We ran RPBE on rescaled r²SCAN geometries on an excess oxygen atom in a-Ru50Zr50 (in one cell, at the most stable site, with nearby atoms Zr 2.18, Zr 2.18, Zr 2.22, Ru 2.23, Zr 2.33, Zr 2.60 Å away, without zero-point energy) (remark: not checked against measurements; a learned potential made the glass) and found that its solution energy E_sol at the lowest-energy site (per atom, referenced to triplet O2 gas) is -3.96 eV.
When an excess oxygen atom in a-Ru80P20 (one cell, deepest site, neighbors: Ru (1.99 Å), Ru (2.02 Å), Ru (2.03 Å), Ru (2.08 Å), ZPE excluded) is calculated with PBEsol on rescaled r²SCAN geometries (remark: not checked against measurements; a learned potential made the glass), the solution energy E_sol at the lowest-energy site (per atom, referenced to triplet O2 gas) is -0.88 eV.
We ran PBEsol on rescaled r²SCAN geometries on an excess oxygen atom in a-Ni50Ta50 (in a single cell, at the most stable site, nearest Ta atoms at 2.13, 2.21, 2.22, 2.25, 2.25, 2.27 Å, bare DFT energy without ZPE) (remark: not checked against measurements; a learned potential made the glass) and found that its solution energy E_sol at the lowest-energy site (per atom, referenced to triplet O2 gas) is -3.85 eV.
We ran RPBE on rescaled r²SCAN geometries on an excess boron atom in a-TaN (in a single cell, at the most stable site, nearest Ta atoms at 2.20, 2.28, 2.28, 2.32, 2.36, 2.41 Å, bare DFT energy without ZPE) (remark: not checked against measurements; a most stable site has a host atom moved to another place, and a lower one may have been missed; a learned potential made the glass) and found that its dissolution energy at the most stable site, per atom, with α-rhombohedral B as reference is -0.49 eV.